TASK on r2SCAN geometries run on hexagonal SiC (4H, P6₃mc) with 1.0×10²¹ P atoms/cm³ occupying 2.08% of the Si positions, charge-neutral periodic doping, quasicubic site bonded to 4 carbon atoms, cell fixed to the undoped r2SCAN lattice, dopant site symmetry 3m, no spin-orbit interaction (remark: not checked against measurements; another form is close in energy, and other methods may prefer it) finished: band velocity relative to the undoped band's (corrected for the array's band folding, at the Fermi surface) = 0.98, spectral weight kept by the unfolded band (at the Fermi surface) = 96 %, share of the band on P (at the Fermi surface) = 4.1 %, share of the band on the replaced atom before doping (at the Fermi surface) = 1.2 %
r2SCAN run on rhombohedral InGaZnO₄ (R3m) with Y substituting for 25% of the Zn (3.1×10²¹ dopants per cm³), ordered uncharged dopants in a crystal with separate gallium and zinc layers, r2SCAN-optimized lattice of the undoped material, spin-orbit effects ignored (remark: not checked against measurements) finished: band velocity relative to the undoped band's (corrected for the array's band folding, at the Fermi surface) = 1, spectral weight kept by the unfolded band (at the Fermi surface) = 93 %, share of the band on Y (at the Fermi surface) = 2.6 %, share of the band on the replaced atom before doping (at the Fermi surface) = 1.9 %